{"formula": "Mo2Al", "sg": "P-3m1", "case": "(10-11) surface, 11.0 Å film", "xc": "PET-MAD-S 1.6 (machine-learned potential)", "surface energy [J m-2]": 2.87}
{"formula": "V5Pd7", "sg": "C2/m", "case": "(100) surface, 12.2 Å film", "xc": "PET-MAD-S 1.6 (machine-learned potential)", "surface energy [J m-2]": 2.19}
{"formula": "orthorhombic La3Al2Sn2 (010) surface", "sg": "Immm, No. 71", "case": "11.4 Å film", "xc": "DFT (PBEsol)", "surface energy [J m-2]": 1.18}
{"formula": "tetragonal Mo4Cr5 (110) surface", "sg": "I4/mmm, No. 139", "case": "6.3 Å film", "xc": "HSEsol", "remark": "doubtful: it includes the strain energy of another functional's geometry", "surface energy [J m-2]": 3.48}
{"formula": "tetragonal Nb2Mo (001) surface", "sg": "I4/mmm, No. 139", "case": "19.4 Å film", "xc": "WC", "remark": "doubtful: it includes the strain energy of another functional's geometry", "surface energy [J m-2]": 2.83}
{"formula": "LaO3", "sg": "Cmcm", "case": "(001) surface, 4.2 Å film", "xc": "r2SCAN meta-GGA", "surface energy [J m-2]": 0.57}
{"formula": "hexagonal Ti4AlSiN2 (11-20) surface", "sg": "P-6m2, No. 187", "case": "5.9 Å film", "xc": "r2SCAN meta-GGA", "surface energy [J m-2]": 2.26}
{"formula": "trigonal Pd2Cu7 (11-20) surface", "sg": "P-31m, No. 162", "case": "6.8 Å film", "xc": "MEAM (force field)", "surface energy [J m-2]": 1.41}
{"formula": "trigonal Al4PAs3 (11-20) surface", "sg": "P3m1, No. 156", "case": "6.0 Å film", "xc": "PET-OMat-S (machine-learned potential)", "surface energy [J m-2]": 0.70}
{"formula": "trigonal Sc2Zn2O5 (10-10) surface", "sg": "P-3m1, No. 164", "case": "8.3 Å film", "xc": "optPBE-vdW", "remark": "doubtful: it includes the strain energy of another functional's geometry", "surface energy [J m-2]": 1.36}
{"formula": "tetragonal Ba4Sr4Ca5 (100) surface", "sg": "I4/m, No. 87", "case": "14.8 Å film", "xc": "r2SCAN meta-GGA", "surface energy [J m-2]": 0.38}
{"formula": "tetragonal Fe4Rh5Cu (101) surface", "sg": "P4/mmm, No. 123", "case": "5.8 Å film", "xc": "HISS", "remark": "doubtful: it includes the strain energy of another functional's geometry", "surface energy [J m-2]": 2.36}
{"formula": "orthorhombic MoPt6Ni5 (001) surface", "sg": "Immm, No. 71", "case": "5.7 Å film", "xc": "r2SCAN meta-GGA", "remark": "doubtful", "surface energy [J m-2]": 2.23}
{"formula": "Na2TlNbO4", "sg": "I-42m", "case": "(100) surface, 11.8 Å film", "xc": "MACE-MPA-0 (machine-learned potential)", "surface energy [J m-2]": 0.44}
{"formula": "rocksalt CrN (001) surface", "case": "18.2 Å film", "xc": "r2SCAN meta-GGA", "remark": "not the ground state; doubtful", "surface energy [J m-2]": 1.54}
{"formula": "cubic CaInF6 (001) surface", "sg": "Fm-3m, No. 225", "case": "12.9 Å film", "xc": "r2SCAN+D3(BJ)", "surface energy [J m-2]": 0.33}